First-principles data

* monoclinic zirconia, (V_O + Hᵢ) complex: PBE0 binding energy (positive if they attract) (v_O(+2) + H_i(+1) → v_O–H_i(+3)) -0.18 eV, binding energy (positive if they attract) (v_O(0) + H_i(-1) → v_O–H_i(-1)) 0.76 eV, binding energy (positive if they attract) (v_O(-1) + H_i(-1) → v_O–H_i(-2)) 0.66 eV
* α-quartz silica, (C_O + Zr_Si) complex: PBE0 binding energy (positive if they attract) (C_O(0) + Zr_Si(0) → C_O–Zr_Si(0)) -0.53 eV
* monoclinic ordered Hf₀.₅Zr₀.₅O₂ (space group Pc), (W_Hf + V_Zr) complex, an ordered alloy: DFT (r2SCAN) (remark: some electrons of W_Hf–v_Zr(-8) may be the host's own; W_Hf–v_Zr(-8) may not be converged; the host may rearrange around W_Hf–v_Zr(-8); some electrons of W_Hf(-4) may be the host's own; v_Zr can rearrange into a lower defect; a level of W_Hf–v_Zr may be missing) binding energy (positive if they attract) (W_Hf(-4) + v_Zr(-4) → W_Hf–v_Zr(-8)) -1.33 eV
* α-alumina, (F_O + La_Al) complex: DFT (r2SCAN) binding energy (positive if they attract) (F_O(+1) + La_Al(+1) → F_O–La_Al(+2)) 0.04 eV, binding energy (positive if they attract) (F_O(+1) + La_Al(0) → F_O–La_Al(+1)) 0.44 eV, binding energy (positive if they attract) (F_O(-1) + La_Al(0) → F_O–La_Al(-1)) 1.67 eV
* wurtzite gallium nitride, (Sc_Ga + Hᵢ) complex: hybrid DFT (HSE06) binding energy (positive if they attract) (Fermi level at the valence band's top) 0.47 eV, binding energy (positive if they attract) (Fermi level at mid-gap) 0.47 eV, binding energy (positive if they attract) (Fermi level at the conduction band's bottom) 0.62 eV, binding energy (positive if they attract) (between neutral defects) 0.47 eV
* MgO (space group Fm-3m), Ga on Mg's site next to Li on Mg's site: PBE0 binding energy (positive if they attract) (Ga_Mg(+1) + Li_Mg(0) → Ga_Mg–Li_Mg(+1)) 0.13 eV, binding energy (positive if they attract) (Ga_Mg(+1) + Li_Mg(-1) → Ga_Mg–Li_Mg(0)) 0.47 eV, binding energy (positive if they attract) (Ga_Mg(-1) + Li_Mg(-1) → Ga_Mg–Li_Mg(-2)) -0.37 eV
* hexagonal lanthanum oxide, (Y_La + V_La) complex: hybrid DFT (HSE06) (remark: the host may rearrange around Y_La–v_La(0); the host may rearrange around v_La(0)) binding energy (positive if they attract) (Fermi level at the host's own trapped hole's level) 0.10 eV, binding energy (positive if they attract) (between neutral defects) 0.24 eV
* zinc-blende gallium phosphide (space group F-43m), (Zn_Ga + Zn_Ga) complex: hybrid DFT (HSE06) binding energy (positive if they attract) (Fermi level at the valence band's top) 0.12 eV, binding energy (positive if they attract) (Fermi level at mid-gap) -0.35 eV, binding energy (positive if they attract) (Fermi level at the conduction band's bottom) -0.35 eV, binding energy (positive if they attract) (between neutral defects) 0.12 eV
* rutile tin dioxide (space group P4₂/mnm), (Ga_Sn + Nb_Sn) complex: hybrid DFT (HSE06) binding energy (positive if they attract) (Fermi level at the valence band's top) -0.13 eV, binding energy (positive if they attract) (Fermi level at mid-gap) 0.57 eV, binding energy (positive if they attract) (Fermi level at the conduction band's bottom) 0.57 eV, binding energy (positive if they attract) (between neutral defects) 2.73 eV
* wurtzite beryllium oxide (space group P6₃mc), (Li_Be + V_O) complex: DFT (r2SCAN) (remark: Li_Be–v_O(-3) is lower with its parts further apart) binding energy (positive if they attract) (Li_Be(-1) + v_O(-2) → Li_Be–v_O(-3)) -0.99 eV
* C (space group Fd-3m), P on C's site next to a vacancy of C: hybrid DFT (HSE06) binding energy (positive if they attract) (P_C(+1) + v_C(0) → P_C–v_C(+1)) 3.77 eV, binding energy (positive if they attract) (P_C(+1) + v_C(-1) → P_C–v_C(0)) 5.79 eV, binding energy (positive if they attract) (P_C(+1) + v_C(-2) → P_C–v_C(-1)) 9.61 eV
* diamond cubic silicon, (N_Si + Sb_Si) complex: hybrid DFT (HSE06) binding energy (positive if they attract) (Fermi level at the valence band's top) 0.06 eV, binding energy (positive if they attract) (Fermi level at mid-gap) 1.10 eV, binding energy (positive if they attract) (Fermi level at the conduction band's bottom) 1.45 eV, binding energy (positive if they attract) (between neutral defects) 1.67 eV
* HfSiO4 (space group I41/amd), Al on Si's site next to Y on Hf's site: PBE0 (remark: the host may rearrange around Al_Si–Y_Hf(+1)) binding energy (positive if they attract) (Al_Si(+1) + Y_Hf(0) → Al_Si–Y_Hf(+1)) 0.57 eV
* bixbyite indium oxide, (F_O + V_In) complex: hybrid DFT (HSE06) binding energy (positive if they attract) (Fermi level at the conduction band's bottom) 1.68 eV, binding energy (positive if they attract) (between neutral defects) 1.57 eV
* Cu2O (space group Pn-3m), Mg on Cu's site next to a vacancy of O: DFT (r2SCAN) (remark: Mg_Cu–v_O(0) has rearranged away from the named sites) binding energy (positive if they attract) (Mg_Cu(0) + v_O(0) → Mg_Cu–v_O(0)) 0.25 eV
* orthorhombic HfO₂ (hafnium oxide) (space group Pca2₁), (Hᵢ + Hᵢ) complex: DFT (r2SCAN) binding energy (positive if they attract) (H_i(+1) + H_i(+1) → H_i–H_i(+2)) -0.10 eV, binding energy (positive if they attract) (H_i(-1) + H_i(+1) → H_i–H_i(0)) 0.40 eV, binding energy (positive if they attract) (H_i(-1) + H_i(-1) → H_i–H_i(-2)) 0.33 eV